{"compound": "RuAg3Ca2O6", "space_group": "C2/m", "method": "DFT-r2SCAN", "volume per atom [A^3/atom]": 14.9}
{"compound": "FeMo12Si3", "space_group": "Pmmm", "method": "DFT-r2SCAN", "nearest-neighbour spacing d(Mo–Mo) [Å]": 2.43, "dNN(Mo–Si) [Å]": 2.73, "dNN(Mo–Fe) [Å]": 2.74}
{"compound": "Zn3La4Si5", "space_group": "P-6m2", "method": "DFT-r2SCAN", "bare intraband plasma frequency ħω_p [eV]": 2.90, "minimum Drude plasma frequency over polarization directions [eV]": 1.78, "energy of the lowest plasmon mode [eV]": 13.75, "solar absorptance of an opaque sample [%]": 48, "fraction of daylight transmitted by a 10-nm-thick film [%]": 27, "spectral width of the indefinite-permittivity range [eV]": 0.00}
{"compound": "MgAg2Au", "space_group": "F-43m", "method": "DFT-r2SCAN", "imaginary part of the interband dielectric function at 3 eV": 4.1, "imaginary part of the interband dielectric function at 5 eV": 4.3}
{"compound": "Gd2Cu(SO4)2(TeO3)2", "space_group": "P-1", "method": "DFT-r2SCAN", "stiffness matrix element C24 [GPa]": -0.8, "stiffness matrix element C25 [GPa]": -6.0, "stiffness matrix element C26 [GPa]": -0.9, "stiffness matrix element C34 [GPa]": 0.4, "stiffness matrix element C35 [GPa]": -4.6, "stiffness matrix element C36 [GPa]": 12.6}
{"compound": "K3SiSe3", "space_group": "C2/m", "method": "r²SCAN+rVV10 shifted to the HSE06 gap", "refractive index n for 589 nm light polarised at 50° to the c axis": 2.07, "589 nm refractive index along an indicatrix axis inclined at 24° to a": 2.16, "refractive index at 589 nm for light polarized along b": 2.16}
{"compound": "Tl3PrTm2Se6", "space_group": "C2/m", "method": "r²SCAN+rVV10", "electron DOS effective mass [m_e]": 3.6, "conduction-band effective DOS at 300 K [per cm³]": 1.7e+20, "E_CB2 − E_CB1 [eV]": 0.03, "hole effective mass mp* [m_e]": 0.28, "valence band DOS mass [m_e]": 0.31, "effective density of states in the valence band at 300 K [per cm³]": 4.2e+18}
{"compound": "MgGeTe2", "space_group": "R-3m", "method": "r²SCAN+rVV10", "conduction-band effective mass [m_e]": 0.21}
{"compound": "C6H8O5", "space_group": "P2/c", "method": "r²SCAN+rVV10", "dNN(H–O) [Å]": 0.98, "dNN(C–H) [Å]": 1.08, "dNN(C–O) [Å]": 1.37}
{"compound": "Pd3RhSb2", "space_group": "Ibam", "method": "DFT-r2SCAN", "spectral width of the indefinite-permittivity range [eV]": 0.00, "avg. Im ε_inter for λ from 800 to 2500 nm": 35}
{"compound": "Ru2Tm5O12", "space_group": "C2/m", "method": "DFT-r2SCAN", "E(VB) − E(VB−1) in the spin channel of the valence-band maximum [eV]": 0.00}
{"compound": "Sn2AuLa2", "space_group": "C2/m", "method": "DFT-r2SCAN", "compression modulus [GPa]": 69}